{"compound": "Fe₃Co₄Ni₅", "space_group": "P4̄m2, no. 115", "system": "point defect Co(Ni)× (site 3 of 3), 48-atom supercell", "method": "r2SCAN meta-GGA", "density of electronic states g(E) within roughly 0.4 eV on either side of the Fermi level [states/eV per atom]": 0.664, "spin polarization P close to the Fermi level [%]": -61.59, "total magnetic moment per cell [Bohr magnetons]": 76.27, "maximum local spin moment [Bohr magnetons]": 2.965}
{"compound": "YRh₂B₂C (100)", "space_group": "I4/mmm, no. 139", "system": "slab thickness = 5.6 Å", "method": "SCAN+rVV10", "density of electronic states g(E) within roughly 0.2 eV on either side of the Fermi level [states/eV per atom]": 0.344}
{"compound": "ScCoGa₃", "space_group": "Pm3̄m, no. 221", "method": "r²SCAN+SOC", "density of electronic states g(E) within roughly 0.4 eV on either side of the Fermi level [states/eV per atom]": 0.440}
{"compound": "In₈As₃Sb₅", "space_group": "Cm, no. 8", "method": "DFT (PBEsol)", "formation energy per atom [eV atom⁻¹]": -0.10}